Computed values

| Crystal | Symmetry | System | Theory | Remark | Result | experimental value |
|---|---|---|---|---|---|---|
| Ta2AgCu3 | P3m1 | neutral Ta-on-Ag antisite defect, 24-atom cell | r²SCAN | - | average DOS within approximately ±0.4 eV of the Fermi level 0.635 states/eV per atom | - |
| TaNb2Ru9 | P-3m1 | (0001) surface, 13.3 Å film | MACE-MPA-0 (machine-learned potential) | - | surface formation energy 2.20 J/m2 | - |
| MoO3-II | P21/m | nanosheet, 1 layer | DFT-LDA | - | E_vac − E_VBM 8.74 eV | MoO3 (Pnma): ionisation energy 9.5 eV |
| NbMo2 | P-3m1 | - | revPBE | doubtful | mean carrier speed at the Fermi energy 7.347 10⁵ m/s | - |
| Cd10Se8TeS | C222 | - | PET-MAD-S 1.6+D3(BJ) (machine-learned potential) | - | transverse wave speed cT in a polycrystalline solid 1.601 km s⁻¹; θD^el 175.8 K | - |
| LaYTa2O8 | P2 | W on the Ta site (site 2 of 2), 1 in 4 | MS2 | - | total spin moment ms of the cell 1 μB; largest on-site spin moment 0.729 μB | - |
| CaO (110) | - | 13.3 Å film | DFT-LDA | - | average nearest-neighbor distance ⟨dNN⟩ 2.279 Å; geometric slab thickness excluding atomic radii 11.49 Å; min. internuclear distance 2.226 Å | - |
| HfTiSbP | P63mc | (11-20) surface, 5.6 Å film | GGA-PBE | - | surface formation energy 1.47 J/m2 | - |
| Hf2ZrS2Se4 | Cm | As on the S site, 1 in 6 | r2SCAN+D3(BJ) | - | lattice parameter a 6.456 Å; length of lattice vector b 11.19 Å; c 6.063 Å; average bond length at the dopant site (3 nearest neighbors) 2.654 Å; relative change in volume per atom -1.340 % | - |
| TaSi2 | I4/mmm | - | GGA-PBE | - | DOS at EF 0.280 states/eV per atom; mean carrier speed at the Fermi energy 7.753 10⁵ m/s | - |
| BiSbSeTe2 | Cm | As substituting for Se (3-fold site), 1 in 6 | PBE+D3(BJ) | doubtful | total spin moment ms of the cell 0.278 μB; largest on-site spin moment 0.023 μB | - |
| Pd5NiTe6 | P-3m1 | Bi on the Te site (site 2 of 3), 5.56% Bi | DFT-LDA | - | average DOS within approximately ±0.4 eV of the Fermi level 0.564 states/eV per atom | - |